With r2SCAN + spin-orbit coupling + Boltzmann transport with a constant mean free path, we obtain for PtYGe (space group Pnma, #62) (r²SCAN geometry, b < a < c setting) (remark: the same calculation in r2SCAN missed its lab check; so anisotropic that a polycrystal's value can lie far from the mean) a 1/(e·abs(mean R_H)) at 295 K of 2.58 ×10²² cm⁻³ and a ratio of Hall mobility to mean free path (in nm) at 295 K of 1.30 cm2/V·s.

Calculations on Al₃Y₂Si₂ (space group C2/m, #12) (r2SCAN-optimized geometry with lattice parameters b < c < a) with r2SCAN + Boltzmann transport with a constant mean free path (remark: this method missed its lab check) yield a 1/(e·abs(mean R_H)) at 295 K of 1.28 ×10²² cm⁻³ and a ratio of Hall mobility to mean free path (in nm) at 295 K of 2.50 cm2/V·s.

With LAK + Boltzmann transport with a constant mean free path, we obtain for SnPtLu (space group P6̄2m, #189) (r²SCAN geometry) (remark: the same calculation in r2SCAN missed its lab check; so anisotropic that a polycrystal's value can lie far from the mean) a 1/(e·abs(mean R_H)) at 295 K of 0.507 ×10²² cm⁻³ and a ratio of Hall mobility to mean free path (in nm) at 295 K of 4.63 cm2/V·s.

With LAK + Boltzmann transport with a constant mean free path, we obtain for Ir₂YSi₂ (space group P4/nmm, #129) (r²SCAN geometry) (remark: the same calculation in r2SCAN missed its lab check; so anisotropic that a polycrystal's value can lie far from the mean) a 1/(e·abs(mean R_H)) at 295 K of 2.25 ×10²² cm⁻³ and a ratio of Hall mobility to mean free path (in nm) at 295 K of 1.76 cm2/V·s.

With r2SCAN + Boltzmann transport with a constant mean free path, we obtain for Sn₄Li₅Na (space group R3m, #160) (r²SCAN geometry) (remark: this method missed its lab check) a 1/(e·abs(mean R_H)) at 295 K of 0.620 ×10²² cm⁻³ and a ratio of Hall mobility to mean free path (in nm) at 295 K of 2.78 cm2/V·s.

With r2SCAN + Boltzmann transport with a constant mean free path, we obtain for Hf2Be17 (space group R-3m) (r2SCAN structure) (remark: this method missed its lab check; the bands' parts of the mean Hall coefficient nearly cancel, so unequal scattering could change even its sign) a 1/(e·abs(mean R_H)) at 295 K of 2.45 ×10²² cm⁻³ and a ratio of Hall mobility to mean free path (in nm) at 295 K of 1.41 cm2/V·s.

With r2SCAN + Boltzmann transport with a constant mean free path, we obtain for BaAl2Ge2 (space group I4/mmm) (r2SCAN structure) (remark: this method missed its lab check) a 1/(e·abs(mean R_H)) at 295 K of 0.508 ×10²² cm⁻³ and a ratio of Hall mobility to mean free path (in nm) at 295 K of 2.27 cm2/V·s.

With HSE06 + Boltzmann transport with a constant mean free path, we obtain for Ni₆Si₂B (space group P6̄2m, #189) (r²SCAN geometry) (remark: the same calculation in r2SCAN missed its lab check; so anisotropic that a polycrystal's value can lie far from the mean) a 1/(e·abs(mean R_H)) at 295 K of 6.68 ×10²² cm⁻³ and a ratio of Hall mobility to mean free path (in nm) at 295 K of 0.819 cm2/V·s.

Calculations on Heusler AlScPd₂ (r²SCAN geometry) with HSE06 + Boltzmann transport with a constant mean free path (remark: the same calculation in r2SCAN missed its lab check; the lattice has imaginary phonons at 295 K in one or more functionals) yield a 1/(e·abs(mean R_H)) at 295 K of 5.18 ×10²² cm⁻³ and a ratio of Hall mobility to mean free path (in nm) at 295 K of 1.27 cm2/V·s.

Calculations on Au₅K (space group P6/mmm, #191) (r²SCAN geometry) with HSE06 + Boltzmann transport with a constant mean free path (remark: the same calculation in r2SCAN missed its lab check) yield a 1/(e·abs(mean R_H)) at 295 K of 2.10 ×10²² cm⁻³ and a ratio of Hall mobility to mean free path (in nm) at 295 K of 1.71 cm2/V·s.

With r2SCAN + spin-orbit coupling + Boltzmann transport with a constant mean free path, we obtain for Mg5Tl2 (space group Ibam) (r2SCAN structure, axes c < a < b) (remark: the same calculation in r2SCAN missed its lab check) a 1/(e·abs(mean R_H)) at 295 K of 2.86 ×10²² cm⁻³ and a ratio of Hall mobility to mean free path (in nm) at 295 K of 1.24 cm2/V·s.

With PBEsol + Boltzmann transport with a constant mean free path, we obtain for Ti₅Si₃ (space group P6₃/mcm, #193) (r²SCAN geometry) (remark: the same calculation in r2SCAN missed its lab check) a 1/(e·abs(mean R_H)) at 295 K of 12.1 ×10²² cm⁻³ and a ratio of Hall mobility to mean free path (in nm) at 295 K of 0.235 cm2/V·s.

Calculations on Cd₂Au₄Ca (space group I4/mmm, #139) (r²SCAN geometry) with r2SCAN + Boltzmann transport with a constant mean free path (remark: this method missed its lab check; the bands' parts of the mean Hall coefficient nearly cancel, so unequal scattering could change even its sign) yield a 1/(e·abs(mean R_H)) at 295 K of 13.6 ×10²² cm⁻³ and a ratio of Hall mobility to mean free path (in nm) at 295 K of 0.290 cm2/V·s.

Calculations on B2 PtSc (r²SCAN geometry) with r2SCAN + Boltzmann transport with a constant mean free path (remark: this method missed its lab check; the lattice has imaginary phonons at 295 K in one or more functionals; the bands' parts of the mean Hall coefficient nearly cancel, so unequal scattering could change even its sign) yield a 1/(e·abs(mean R_H)) at 295 K of 32.8 ×10²² cm⁻³ and a ratio of Hall mobility to mean free path (in nm) at 295 K of 0.253 cm2/V·s.

Calculations on Pt5Bi8I3 (space group C2/m) (r2SCAN structure, axes b < c < a) with PBEsol + Boltzmann transport with a constant mean free path (remark: the same calculation in r2SCAN missed its lab check; without dispersion, so weakly bound layers or chains may lie too far apart; so anisotropic that a polycrystal's value can lie far from the mean) yield a 1/(e·abs(mean R_H)) at 295 K of 0.330 ×10²² cm⁻³ and a ratio of Hall mobility to mean free path (in nm) at 295 K of 3.80 cm2/V·s.

Calculations on Ga₉Ni₁₃ (space group C2/m, #12) (r2SCAN-optimized geometry with lattice parameters b < c < a) with r2SCAN + spin-orbit coupling + Boltzmann transport with a constant mean free path (remark: the same calculation in r2SCAN missed its lab check) yield a 1/(e·abs(mean R_H)) at 295 K of 13.2 ×10²² cm⁻³ and a ratio of Hall mobility to mean free path (in nm) at 295 K of 0.279 cm2/V·s.

Calculations on Ag₃BO₃ (space group R32, #155) (r²SCAN geometry) with PBEsol + Boltzmann transport with a constant mean free path (remark: the same calculation in r2SCAN missed its lab check; the lattice has imaginary phonons at 295 K in one or more functionals) yield a 1/(e·abs(mean R_H)) at 295 K of 0.958 ×10²² cm⁻³ and a ratio of Hall mobility to mean free path (in nm) at 295 K of 0.796 cm2/V·s.

Calculations on Chevrel phase Mo₆InSe₈ (space group R3̄, #148) (r²SCAN geometry) with r2SCAN + spin-orbit coupling + Boltzmann transport with a constant mean free path (remark: the same calculation in r2SCAN missed its lab check) yield a 1/(e·abs(mean R_H)) at 295 K of 6.93 ×10²² cm⁻³ and a ratio of Hall mobility to mean free path (in nm) at 295 K of 0.198 cm2/V·s.

With PBEsol + Boltzmann transport with a constant mean free path, we obtain for C14 Os₂Hf (r²SCAN geometry) (remark: the same calculation in r2SCAN missed its lab check) a 1/(e·abs(mean R_H)) at 295 K of 10.4 ×10²² cm⁻³ and a ratio of Hall mobility to mean free path (in nm) at 295 K of 0.370 cm2/V·s.

With HSE06 + Boltzmann transport with a constant mean free path, we obtain for MoP4 (space group C2/c) (r2SCAN structure, axes a < c < b) (remark: the same calculation in r2SCAN missed its lab check; its Fermi surface is small, so slight doping could change this greatly; this method found a gap on its coarse mesh, which may be false) a 1/(e·abs(mean R_H)) at 295 K of 0.00831 ×10²² cm⁻³ and a ratio of Hall mobility to mean free path (in nm) at 295 K of 2.55 cm2/V·s.

Calculations on PdHf₂ (space group Fd3̄m, #227) (r²SCAN geometry) with r2SCAN + Boltzmann transport with a constant mean free path (remark: this method missed its lab check; it has a gap, or nearly one, in some functional, so may be no metal) yield a 1/(e·abs(mean R_H)) at 295 K of 1.36 ×10²² cm⁻³ and a ratio of Hall mobility to mean free path (in nm) at 295 K of 2.00 cm2/V·s.

With PBEsol + Boltzmann transport with a constant mean free path, we obtain for Pt₂MoSi₃ (space group Pmc2₁, #26) (r2SCAN-relaxed structure, a < c < b) (remark: the same calculation in r2SCAN missed its lab check; so anisotropic that a polycrystal's value can lie far from the mean) a 1/(e·abs(mean R_H)) at 295 K of 13.7 ×10²² cm⁻³ and a ratio of Hall mobility to mean free path (in nm) at 295 K of 0.183 cm2/V·s.

With r2SCAN + Boltzmann transport with a constant mean free path, we obtain for Os₂BaP₂ (space group I4/mmm, #139) (r²SCAN geometry) (remark: this method missed its lab check; so anisotropic that a polycrystal's value can lie far from the mean) a 1/(e·abs(mean R_H)) at 295 K of 2.98 ×10²² cm⁻³ and a ratio of Hall mobility to mean free path (in nm) at 295 K of 0.892 cm2/V·s.

With LAK + Boltzmann transport with a constant mean free path, we obtain for AlB2-type ZrB₂ (r²SCAN geometry) (remark: the same calculation in r2SCAN missed its lab check) a 1/(e·abs(mean R_H)) at 295 K of 0.393 ×10²² cm⁻³ and a ratio of Hall mobility to mean free path (in nm) at 295 K of 7.08 cm2/V·s.

With HSE06 + Boltzmann transport with a constant mean free path, we obtain for Heusler InPd₂Sc (r²SCAN geometry) (remark: the same calculation in r2SCAN missed its lab check; the lattice has imaginary phonons at 295 K in one or more functionals) a 1/(e·abs(mean R_H)) at 295 K of 6.74 ×10²² cm⁻³ and a ratio of Hall mobility to mean free path (in nm) at 295 K of 0.937 cm2/V·s.

With r2SCAN + Boltzmann transport with a constant mean free path, we obtain for NiAs-type BiNi (r²SCAN geometry) (remark: this method missed its lab check) a 1/(e·abs(mean R_H)) at 295 K of 7.41 ×10²² cm⁻³ and a ratio of Hall mobility to mean free path (in nm) at 295 K of 0.931 cm2/V·s.

Calculations on LiGa (space group Fd-3m) (r2SCAN structure) with LAK + Boltzmann transport with a constant mean free path (remark: the same calculation in r2SCAN missed its lab check; may not be converged) yield a 1/(e·abs(mean R_H)) at 295 K of 0.781 ×10²² cm⁻³ and a ratio of Hall mobility to mean free path (in nm) at 295 K of 1.24 cm2/V·s.

With r2SCAN + Boltzmann transport with a constant mean free path, we obtain for Sn₂Ru (space group I4/mcm, #140) (r²SCAN geometry) (remark: this method missed its lab check) a 1/(e·abs(mean R_H)) at 295 K of 3.95 ×10²² cm⁻³ and a ratio of Hall mobility to mean free path (in nm) at 295 K of 1.44 cm2/V·s.

Calculations on PtYAs (space group P6₃/mmc, #194) (r²SCAN geometry) with PBEsol + Boltzmann transport with a constant mean free path (remark: the same calculation in r2SCAN missed its lab check; so anisotropic that a polycrystal's value can lie far from the mean) yield a 1/(e·abs(mean R_H)) at 295 K of 1.95 ×10²² cm⁻³ and a ratio of Hall mobility to mean free path (in nm) at 295 K of 1.09 cm2/V·s.

With PBEsol + Boltzmann transport with a constant mean free path, we obtain for Al₃Cu₂ (space group P3̄m1, #164) (r²SCAN geometry) (remark: the same calculation in r2SCAN missed its lab check) a 1/(e·abs(mean R_H)) at 295 K of 3.36 ×10²² cm⁻³ and a ratio of Hall mobility to mean free path (in nm) at 295 K of 1.41 cm2/V·s.

Calculations on CrB-type PdZr (r2SCAN-relaxed structure, a < c < b) with LAK + Boltzmann transport with a constant mean free path (remark: the same calculation in r2SCAN missed its lab check; the lattice has imaginary phonons at 295 K in one or more functionals) yield a 1/(e·abs(mean R_H)) at 295 K of 2.71 ×10²² cm⁻³ and a ratio of Hall mobility to mean free path (in nm) at 295 K of 1.29 cm2/V·s.

With r2SCAN + Boltzmann transport with a constant mean free path, we obtain for RuTiP (space group P6̄2m, #189) (r²SCAN geometry) (remark: this method missed its lab check; so anisotropic that a polycrystal's value can lie far from the mean) a 1/(e·abs(mean R_H)) at 295 K of 1.58 ×10²² cm⁻³ and a ratio of Hall mobility to mean free path (in nm) at 295 K of 2.67 cm2/V·s.